Simulation summary

Within r²SCAN with spin–orbit coupling, p-type conduction in Li₂SrSiO₄ (lithium strontium orthosilicate) (space group P3₁21, #152) (remark: The holes are so heavy that they may hop rather than move in bands, which the calculation assumes) is found to have a Seebeck coefficient at 900 K (doping 1e+18 per cm³) of 887 μV/K, a Seebeck coefficient at 900 K (doping 1e+19 per cm³) of 689 μV/K, a Seebeck coefficient at 900 K (doping 1e+20 per cm³) of 490 μV/K and a Seebeck coefficient at 900 K (doping 1e+21 per cm³) of 295 μV/K.